First-principles data

transition-state theory on optB88-vdW//r2SCAN+rVV10 (no better than guessing on published processes) run on bare W(110) versus amorphous Si3N4 with 4.3 NH2 and 4.3 NH per nm², initial uptake of HfCl4 after the inhibitor 1,2,4-triazole (100 Pa; a full layer wherever it stays), precursor at 10 Pa (remark: r2SCAN+rVV10 missed its lab check on sticking probabilities; first steps on ideal surfaces, not a film's selectivity; one patch of a glass that a learned potential made; the limits are for a further step that takes 1 s or no time; the slab has a lower form; this approach missed its lab check on selectivity; uptake on Si3N4 may be too high; uptake on W(110) may be too high) finished: lower limit of log_10[R_uptake(W(110))/R_uptake(Si3N4)] at 350 °C = 6.0, upper estimate of log10 of the uptake rate on W(110) relative to Si3N4 at 350 °C = 8.2